1. Ga₂CuIr₂FeTi₂ [P-4m2, no. 115]: MACE-MPA-0 (machine-learned potential) Hill shear modulus 54.06 GPa, VRH-averaged elastic modulus E 149.0 GPa, c11 322.5 GPa, c12 102.6 GPa, c13 178.8 GPa, c33 265.1 GPa
2. BeNaAs [P4/nmm, no. 129]: DFT (PBEsol) formation energy -0.38 eV per atom
3. weberite-type Ag₂Te₂O₇: HSE06 hybrid DFT (remark: doubtful) computed band gap 0.60 eV
4. Sr₂PI [R-3m, no. 166]: mBJ CBM effective mass 0.53 m₀
5. ordered IrSnSe₀.₅S₀.₅ [Pc, no. 7]: SCAN+rVV10 computed band gap 0.66 eV
6. Ni₂Cu₂TeO₆ [C2/m, no. 12]: r2SCAN meta-GGA net magnetization 0.36 Bohr magnetons per atom
7. Sc₂Se₃ [Fddd, no. 70], -1.5% uniaxial strain along [001]: HSE12s computed band gap 1.45 eV; vs experiment: unstrained Sc2Se3 (Fddd): band gap = 2.13 eV
8. VTe₂ [P6₃mc, no. 186]: rev-vdW-DF2 formation energy -0.30 eV per atom
9. Ni₃CoRu₆ [P4mm, no. 99], -3.6% biaxial strain in the (001) plane: SOGGA density of states within about 0.2 eV of the Fermi energy 1.301 states/eV per atom, degree of spin polarisation around E_F -3.07 %
10. ZnY2Pd3 [P4/mmm]: OFR2 (remark: doubtful: the k-mesh, or the interpolation on it, may be too coarse) density of states within about 0.2 eV of the Fermi energy 0.481 states/eV per atom
11. CdPo [F-43m, no. 216]: r2SCAN meta-GGA theoretical density 6.935 g/cc, average distance from each atom to its closest neighbor 2.924 Å, lattice constant a 6.752 Å, mean bond length between the Cd site and its 4 nearest neighbours 2.924 Å; vs experiment: density = 7.2 g/cm³ (sphalerite), a = 6.665 Å (sphalerite, 298 K)
12. Ag₂O₃ [Fdd2, no. 43]: r2SCAN meta-GGA longest Ag–neighbour distance in the first coordination sphere 2.047 Å
13. BiGaCo₂Nb₂ [I-42d, no. 122]: r²SCAN+rVV10 computed smallest valence-to-conduction band gap at the same k-point 1.102 eV
14. In5GaS8 [I-4]: MACE-MPA-0 (machine-learned potential) Hill shear modulus 15.06 GPa, VRH-averaged elastic modulus E 40.29 GPa, c11 63.60 GPa, c12 31.65 GPa, c13 32.22 GPa, c33 54.35 GPa
15. ordered BiSeI₀.₅Cl₀.₅ [P3m1, no. 156]: rev-vdW-DF2 cell volume per atom 32.1 Å³ per atom
16. MoP2 [Pa-3]: PBEsol+DMFT maximum PM-phase persistent d-shell moment 2.006 Bohr magnetons, largest instantaneous d-shell magnetic moment 2.550 Bohr magnetons
17. PtSbSe [Pmn2₁, no. 31]: DFT (PBEsol) transverse sound velocity v_t of the polycrystalline aggregate 1.804 km/s, elastic Debye temperature θ_D 215.9 K
18. TiRu3Al5 [Imm2]: MS2 density of states within about 0.2 eV of the Fermi energy 0.422 states/eV per atom
19. Fe2TeS6 [P42/mnm]: HSEsol maximum spin magnetic moment on a single atom 3.020 Bohr magnetons
20. GePtO₄ [I4₁md, no. 109]: MACE-MPA-0 (machine-learned potential) bulk modulus 179 GPa
21. Ir2Co3PtAl2 [Pmmm], +0.5% biaxial strain in the (001) plane: HISS computed band gap 0.00 eV
22. Ni₅Pt₇ [Pmm2, no. 25], +1% biaxial strain in the (010) plane: HSE12 density of states within about 0.4 eV of the Fermi energy 0.306 states/eV per atom, degree of spin polarisation around E_F -8.72 %, maximum spin magnetic moment on a single atom 1.439 Bohr magnetons
23. Sn₃CdS₃Te [R3m, no. 160], on the lattice of CdZn3S3Te: r2SCAN meta-GGA density of states within about 0.2 eV of the Fermi energy 0.488 states/eV per atom
24. Co₇Rh [Fm-3m, no. 225], +4.5% biaxial strain in the (001) plane, other dimensions held: r2SCAN meta-GGA density of states within about 0.2 eV of the Fermi energy 0.707 states/eV per atom, degree of spin polarisation around E_F -59.54 %, maximum spin magnetic moment on a single atom 2.058 Bohr magnetons